{"compound": "Fe-Ni-Au compound FeNiAu2", "space_group": "P4mm, #99", "system": "neutral Ni monovacancy, supercell size: 32 atoms", "method": "r2SCAN", "near-Fermi-level density of states (DOS, window half-width ≈ 0.4 eV) [states/eV per atom]": 0.630, "spin polarization around the Fermi energy [%]": -58.72, "total magnetic moment per cell [Bohr magnetons]": 29.52, "maximum local spin moment [Bohr magnetons]": 3.150}
{"compound": "AgAlTeSe", "space_group": "I212121", "method": "LDA", "formation energy [eV atom⁻¹]": -0.4}
{"compound": "L12 Fe3Ga", "space_group": "Pm-3m, #221", "system": "Bi substitutional on Ga, 1-in-8 replacement", "method": "r2SCAN", "near-Fermi-level density of states (DOS, window half-width ≈ 0.4 eV) [states/eV per atom]": 0.461, "spin polarization around the Fermi energy [%]": -31.52, "total magnetic moment per cell [Bohr magnetons]": 59.76, "maximum local spin moment [Bohr magnetons]": 2.660}
{"compound": "KRuTeO6", "space_group": "P312", "system": "(11-20) surface, 10.4 Å film", "method": "PBEsol", "remark": "not the ground state", "magnetic moment [μ_B/atom]": 0.1}
{"compound": "Y2ScInO", "space_group": "P4/mmm", "method": "MS0", "near-Fermi-level density of states (DOS, window half-width ≈ 0.4 eV) [states/eV per atom]": 0.651}
{"compound": "Ta-Nb-Co compound Ta3Nb4Co6", "space_group": "R-3m, #166", "system": "(10-11) face, d_slab = 4.2 Å", "method": "PBEsol", "γ_surf [J m⁻²]": 3.1}
{"compound": "thortveitite-type In2Si2O7", "system": "W substitutional on Si, 1-in-6 replacement", "method": "DD-PBE0", "computed largest spacing between adjacent energy levels near the Fermi level [eV]": 3.669, "computed E_LUMO − E_HOMO [eV]": 1.542, "total magnetic moment per cell [Bohr magnetons]": 2}
{"compound": "alpha-PbO2-type GeO2", "system": "Pb substitutional on Ge, 1-in-8 replacement", "method": "WC", "remark": "doubtful: it includes the strain energy of another functional's geometry", "substitution energy E_sub [eV]": 3.4}